First-principles data

Task: estimate the optB86b-vdW result for a bilayer of α-In2Se3-type In2Te3 (fourfold side up) on α-In2Se3-type In2Te3 (fourfold side down) midway between AbBcA BaCcB and AbBcA CbAaC stacking (sites lettered from the bottom, anions in capitals) (remark: not checked against measurements; a layer's own planes slip at some shifts, so it may keep its form only by symmetry; a layer's own planes begin to slip between the stable stackings; sensitive to the choice of valence shells).
Answer: energy measured from that of the AbBcA BaCcB stacking sequence 33.25 meV per unit cell

Task: estimate the r2SCAN+rVV10 result for a bilayer of α-In2Se3-type In2S3 (fourfold side up) on α-In2Se3-type In2S3 (fourfold side down) with its upper layer shifted 5/12 of the cell's long diagonal from AbBcA AcBbA stacking (at +2% biaxial strain, sites lettered from the bottom, anions in capitals, AbBcA BaCcB is at 1/3) (remark: not checked against measurements).
Answer: energy measured from that of the AbBcA BaCcB stacking sequence 12.92 meV per unit cell, interlayer spacing d (between the facing atomic planes) 3.008 Å and electrostatic potential offset between vacuum plateaus (top minus bottom) -4.5 mV